We ran DFT-PBEsol on trigonal AlCu2GaO4 [#164] (remark: without LO-TO splitting) and found that its highest zone-center phonon frequency is 775 cm-1.